{"formula": "In7P3As3Sb", "sg": "Imm2", "xc": "evGW@r²SCAN", "calculated E_g [eV]": 0.6}
{"formula": "Sc4S2TeSeCl4", "sg": "Cm", "xc": "DFT (LDA)", "calculated E_g [eV]": 0.8}
{"formula": "Hg₅Zn₂Se₃Te₄", "sg": "R3m", "xc": "DFT (LDA)", "calculated E_g [eV]": 0.0}
{"formula": "C₆H₈Al₂O₄", "sg": "P1̄", "case": "at 6 GPa", "xc": "HSE06+D3(BJ)", "calculated E_g [eV]": 3.3}
{"formula": "Li5PS4Cl2", "sg": "Amm2", "case": "-3% uniaxial strain along [010]", "xc": "DFT-r2SCAN", "calculated E_g [eV]": 2.9}
{"formula": "W₂SSe₂Te", "sg": "P3m1", "xc": "GW (G₀W₀@r²SCAN)", "calculated E_g [eV]": 1.2}
{"formula": "BiInTe₃", "sg": "R3m", "xc": "HISS+SOC", "calculated E_g [eV]": 0.3}
{"formula": "CaTiGe₂O₇", "sg": "C2", "case": "-1% biaxial strain in the (001) plane", "xc": "EV93", "calculated E_g [eV]": 3.4}
{"formula": "ScPd₆Sn₂", "sg": "P6̄2m", "xc": "DFT (LDA)", "calculated E_g [eV]": 0.0}
{"formula": "K₃Tl₂Br₅", "sg": "I4/mmm", "xc": "DFT-HSE06", "calculated E_g [eV]": 3.5}
{"formula": "CaZr₂Mo", "sg": "P4/mmm", "xc": "WC", "calculated E_g [eV]": 0.0}
{"formula": "Mg₂HfTiN₄", "sg": "P1̄", "case": "P2/m order", "xc": "DFT-HSE06", "remark": "doubtful: the cells may differ in a second way, such as a distortion that only some of them made, so their differences needn't come from the stated change", "calculated E_g [eV]": 1.6}
{"formula": "ZrP₂O₆H₂", "sg": "P3̄m1", "case": "-0.8% biaxial strain in the (0001) plane", "xc": "r²SCANh", "calculated E_g [eV]": 6.0}
{"formula": "C₃H₂₀Cl₂N₂O₅Pt", "sg": "P1̄", "case": "at 1.5 GPa", "xc": "HSE06+D3(BJ)", "calculated E_g [eV]": 3.8}
{"formula": "Hg₂Zn₄S₃Se₃", "sg": "P3m1", "xc": "DFT-HSE06", "calculated E_g [eV]": 1.5}
{"formula": "BeMg₂SeTe₂", "sg": "Imm2", "case": "+1.2% biaxial strain in the (010) plane", "xc": "DFT-HSE06", "calculated E_g [eV]": 2.6}